Sc4Ru2GaSn in #166
functional: rev-vdW-DF2
density of states within about 0.4 eV of the Fermi energy: 0.524 states/eV per atom

ScPt12Sn3 in #123
functional: r2SCAN+D3(BJ)
density of states within about 0.4 eV of the Fermi energy: 0.418 states/eV per atom

Pt3Cu2 in #83, neutral copper-on-platinum antisite (next to 4 Cu and 8 Pt), 30 atoms/cell
functional: PBEsol
density of states within about 0.4 eV of the Fermi energy: 0.977 states/eV per atom

Fe3Co8Pd2 in #12
functional: r2SCAN
density of states within about 0.4 eV of the Fermi energy: 0.730 states/eV per atom
spin polarization near the Fermi level: -65.89 %
maximum spin magnetic moment on a single atom: 3.037 μ_B

La3Pt2 in #148, neutral vacancy on the lanthanum sublattice (5-fold site), 30 atoms/cell
functional: optB88-vdW
remark: doubtful: a label or description may not fit the structure that was computed
density of states within about 0.4 eV of the Fermi energy: 0.878 states/eV per atom

ordered Ta0.5Nb0.5CoCu in #8, neutral vacancy on the copper sublattice (next to 1 Co and 5 Cu), 36 atoms/cell
functional: PBEsol
density of states within about 0.4 eV of the Fermi energy: 1.194 states/eV per atom

Ti3Rh2In3 in #189, neutral indium-on-titanium antisite, 24 atoms/cell
functional: r2SCAN
density of states within about 0.4 eV of the Fermi energy: 0.577 states/eV per atom

hafnium nitride in #194
functional: SG4
density of states within about 0.4 eV of the Fermi energy: 0.157 states/eV per atom

TiMo2Si2C5 in #156, neutral vacancy on the carbon sublattice (site 1 of 5), 40 atoms/cell
functional: OFR2
density of states within about 0.4 eV of the Fermi energy: 0.507 states/eV per atom

Nb4IrPd3Si4 in Pm, Al substituting for Si (site 4 of 4), 1 in 8
functional: HSE06
density of states within about 0.4 eV of the Fermi energy: 0.364 states/eV per atom

RbEuO2 in #166, neutral vacancy on the europium sublattice, 28 atoms/cell
functional: HSE06
density of states within about 0.4 eV of the Fermi energy: 0.174 states/eV per atom
spin polarization near the Fermi level: 99.91 %
total spin magnetic moment of the cell: 33 μ_B
maximum spin magnetic moment on a single atom: 5.938 μ_B

La5Ag2In in #140, neutral vacancy on the indium sublattice, 32 atoms/cell
functional: r2SCAN+SOC
density of states within about 0.4 eV of the Fermi energy: 1.222 states/eV per atom